Compound  Space group  Theory  Maximum ρλ over the transport axes [×10⁻¹⁶ Ω m²]
ZrNbNiP  P21/m  r²SCAN  35.8